Computed values

With r2SCAN meta-GGA, we obtain for NiAs-type MgS (#194) a hydrogenic donor binding energy of 44.4 meV, an effective Bohr radius of a hydrogenic donor of 12.3 Å and an effective static dielectric constant seen by a point charge of 13.1.
Calculations on α-CdIn₂Se₄ with r2SCAN+rVV10 yield a hydrogenic donor binding energy of 20.3 meV, an effective Bohr radius of a hydrogenic donor of 34.3 Å and an effective static dielectric constant seen by a point charge of 10.3.
With r2SCAN+rVV10, we obtain for HgCdSeS (#24) a hydrogenic donor binding energy of 2.3 meV, an effective Bohr radius of a hydrogenic donor of 188.3 Å and an effective static dielectric constant seen by a point charge of 16.6.
With r2SCAN meta-GGA, we obtain for Rb4InHf2ZrSbO12 (P3m1) a hydrogenic donor binding energy of 56.7 meV, an effective Bohr radius of a hydrogenic donor of 8.7 Å and an effective static dielectric constant seen by a point charge of 14.2.
Calculations on Rb4In2SnTa2O12 (P-3m1) with r2SCAN meta-GGA yield a hydrogenic donor binding energy of 24.0 meV, an effective Bohr radius of a hydrogenic donor of 15.9 Å and an effective static dielectric constant seen by a point charge of 18.6.
With r2SCAN+rVV10, we obtain for Mg2Hg8SeS9 (P1) a hydrogenic donor binding energy of 17.2 meV, an effective Bohr radius of a hydrogenic donor of 20.5 Å and an effective static dielectric constant seen by a point charge of 20.5.
Calculations on NbSb₃O₈ (#7) with r2SCAN meta-GGA yield a hydrogenic donor binding energy of 9.9 meV, an effective Bohr radius of a hydrogenic donor of 19.7 Å and an effective static dielectric constant seen by a point charge of 36.4.
With r2SCAN meta-GGA, we obtain for chalcopyrite BeSnAs2 (I-42d) a hydrogenic donor binding energy of 29.6 meV, an effective Bohr radius of a hydrogenic donor of 17.7 Å and an effective static dielectric constant seen by a point charge of 13.3.
With r2SCAN+rVV10, we obtain for MgHgSn₂P₄ (#82) a hydrogenic donor binding energy of 6.8 meV, an effective Bohr radius of a hydrogenic donor of 77.1 Å and an effective static dielectric constant seen by a point charge of 13.8.
With r2SCAN meta-GGA, we obtain for InGa3Ge2S2 (P2221) a hydrogenic donor binding energy of 3.8 meV, an effective Bohr radius of a hydrogenic donor of 116.7 Å and an effective static dielectric constant seen by a point charge of 16.2.
Calculations on HfGe₃O₈ (#13) with r2SCAN meta-GGA yield a hydrogenic donor binding energy of 28.1 meV, an effective Bohr radius of a hydrogenic donor of 15.8 Å and an effective static dielectric constant seen by a point charge of 16.0.
With r2SCAN meta-GGA, we obtain for spinel AgIn₅S₈ a hydrogenic donor binding energy of 10.36 meV, an effective Bohr radius of a hydrogenic donor of 52.8 Å and an effective static dielectric constant seen by a point charge of 13.2.
With r2SCAN+rVV10, we obtain for Ga₃AsSe₃ (#8) a hydrogenic donor binding energy of 14.8 meV, an effective Bohr radius of a hydrogenic donor of 43.7 Å and an effective static dielectric constant seen by a point charge of 11.1.
Calculations on CsBaBiTeO₆ (#129) with r2SCAN meta-GGA yield a hydrogenic donor binding energy of 12.68 meV, an effective Bohr radius of a hydrogenic donor of 25.0 Å and an effective static dielectric constant seen by a point charge of 22.7.
Calculations on CuGaTeS (I212121) with r2SCAN+rVV10 yield a hydrogenic donor binding energy of 11.7 meV, an effective Bohr radius of a hydrogenic donor of 50.6 Å and an effective static dielectric constant seen by a point charge of 12.2.
With r2SCAN meta-GGA, we obtain for Ag₂ZnGeS₄ (#7) a hydrogenic donor binding energy of 34.2 meV, an effective Bohr radius of a hydrogenic donor of 23.4 Å and an effective static dielectric constant seen by a point charge of 9.0.
Calculations on Ba₂₇O₂₆(O₂) (#139) with r2SCAN meta-GGA yield a hydrogenic donor binding energy of 3.5 meV, an effective Bohr radius of a hydrogenic donor of 34.1 Å and an effective static dielectric constant seen by a point charge of 61.0.
Calculations on Na2CuAs (Cmcm) with r2SCAN+rVV10 yield a hydrogenic donor binding energy of 29.8 meV, an effective Bohr radius of a hydrogenic donor of 16.3 Å and an effective static dielectric constant seen by a point charge of 14.3.
With r2SCAN meta-GGA, we obtain for Sr₂MgTeO₆ (#148) a hydrogenic donor binding energy of 44.2 meV, an effective Bohr radius of a hydrogenic donor of 11.2 Å and an effective static dielectric constant seen by a point charge of 14.6.
Calculations on MgZrS3 (R-3) with r2SCAN+rVV10 yield a hydrogenic donor binding energy of 55.8 meV, an effective Bohr radius of a hydrogenic donor of 5.5 Å and an effective static dielectric constant seen by a point charge of 22.5.
With r2SCAN+rVV10, we obtain for Ba₃InS₄Cl (#140) a hydrogenic donor binding energy of 39.4 meV, an effective Bohr radius of a hydrogenic donor of 11.3 Å and an effective static dielectric constant seen by a point charge of 16.9.
With DFT (PBEsol), we obtain for Bi₂Si₂O₇ (#12) a hydrogenic donor binding energy of 64.4 meV, an effective Bohr radius of a hydrogenic donor of 6.9 Å, a hydrogenic acceptor binding energy of 83.0 meV, an orbit radius of an acceptor-bound hole in the hydrogenic model of 5.5 Å and an effective static dielectric constant seen by a point charge of 16.4.
Calculations on HgCdS2 (I-42d) with r2SCAN+rVV10 yield a hydrogenic donor binding energy of 5.6 meV, an effective Bohr radius of a hydrogenic donor of 90.4 Å and an effective static dielectric constant seen by a point charge of 14.3.
Calculations on Zn₂AlSbSe₂ (#21) with r2SCAN meta-GGA yield a hydrogenic donor binding energy of 16.7 meV, an effective Bohr radius of a hydrogenic donor of 39.1 Å and an effective static dielectric constant seen by a point charge of 11.0.
Calculations on Pb₂O₃ (#14) with r2SCAN meta-GGA yield a hydrogenic donor binding energy of 74.4 meV, an effective Bohr radius of a hydrogenic donor of 3.9 Å and an effective static dielectric constant seen by a point charge of 25.6.
Calculations on Si2C (I-42d) with r2SCAN meta-GGA yield a hydrogenic donor binding energy of 40.4 meV, an effective Bohr radius of a hydrogenic donor of 15.4 Å and an effective static dielectric constant seen by a point charge of 11.4.
Calculations on Cu₂GaAlSe₄ (#82) with r2SCAN meta-GGA yield a hydrogenic donor binding energy of 16.8 meV, an effective Bohr radius of a hydrogenic donor of 42.0 Å and an effective static dielectric constant seen by a point charge of 10.2.
Calculations on RbLuO2 (R-3m) with r2SCAN meta-GGA yield a hydrogenic donor binding energy of 66.18 meV, an effective Bohr radius of a hydrogenic donor of 7.8 Å and an effective static dielectric constant seen by a point charge of 14.0.
Calculations on Cd₂ZnTe₃ (#9) with r2SCAN+rVV10 yield a hydrogenic donor binding energy of 12.3 meV, an effective Bohr radius of a hydrogenic donor of 55.3 Å and an effective static dielectric constant seen by a point charge of 10.5.
Calculations on YScSe₃ (#161) with r2SCAN meta-GGA yield a hydrogenic donor binding energy of 58.3 meV, an effective Bohr radius of a hydrogenic donor of 6.4 Å and an effective static dielectric constant seen by a point charge of 19.8.
Calculations on c-Zr₃N₄ (#220) with r2SCAN meta-GGA yield a hydrogenic donor binding energy of 3.2 meV, an effective Bohr radius of a hydrogenic donor of 51.1 Å and an effective static dielectric constant seen by a point charge of 44.0.
Calculations on Sr2InO3Cl (P-421m) with r2SCAN+rVV10 yield a hydrogenic donor binding energy of 42.13 meV, an effective Bohr radius of a hydrogenic donor of 12.3 Å and an effective static dielectric constant seen by a point charge of 14.1.